First-principles data

Ti4V (space group I4/m, tetragonal) by PBEsol → calculated bandgap 0.00 eV
Fe3AlSiGe (space group P4/mmm, tetragonal), 1/1 superlattice by HSE12 → electronic DOS in a window of about ±0.4 eV centered on the Fermi energy 0.169 states/eV per atom
Ru2BC (space group P-6m2, hexagonal), 2/2 superlattice by RPA@r2SCAN → ΔHf 0.12 eV per atom
NbNi (space group Pmma, orthorhombic) by r2SCAN → volume 14.0 Å³/atom
delafossite AgInO2 (space group R-3m) by mBEEF (remark: doubtful) → hole effective mass (harmonic mean over directions) 1.371 mₑ
SrCaTi2O6 (space group P4/mmm, tetragonal), 2/2 superlattice by HSE06 (remark: doubtful: two programs disagree under PBEsol) → extinction coefficient at 193 nm 1.484
Pt2AgGa (space group P4/mmm) by WC → electronic DOS in a window of about ±0.4 eV centered on the Fermi energy 0.251 states/eV per atom
Hf2Ni8AgHg (space group Pmn2_1, orthorhombic), 2/2 superlattice by PET-OMat-S (machine-learned potential) → K0 175 GPa
tin monoselenide (space group P2_1/m, monoclinic) by HSE06 → calculated bandgap 0.58 eV; vs experimental value: SnSe (orthorhombic, Pnma): band gap 0.9 eV
ScInTe2 (space group P-6m2, hexagonal), 2/2 superlattice by r2SCAN → electronic DOS in a window of about ±0.4 eV centered on the Fermi energy 0.281 states/eV per atom
RbAuC2 (space group P4_2/mmc, tetragonal) by r2SCAN → electron effective mass 0.32 mₑ
In2SeS, sheet, two layers, parallel, S over In by HSE06@PBE (remark: doubtful) → ionization energy 6.07 eV
HfNbCSe (space group P-6m2) by PBEsol → volume 14.8 Å³/atom
LaYCd6 (space group P4/nmm, tetragonal), 2/2 superlattice by PBEsol → mass per unit volume 8.163 g/cc, avg. NN distance rNN 3.074 Å, cell parameter a 5.057 Å, c 14.36 Å, average distance from Y to its 8 nearest neighbors 3.063 Å, average distance from La to its 8 nearest neighbors 3.139 Å
Ge2HfZrO6 (space group Pm, monoclinic), 1/1 superlattice by r2SCAN (remark: doubtful) → hole effective mass (harmonic mean over directions) 1.960 mₑ
HgCu2SbSe2S2 (space group Cm, monoclinic), 2/2 superlattice by r2SCAN → mass per unit volume 5.948 g/cc, avg. NN distance rNN 2.370 Å, cell parameter a 11.55 Å, length of lattice vector b 8.072 Å, c 8.062 Å, conventional unit-cell parameter β 93.90 deg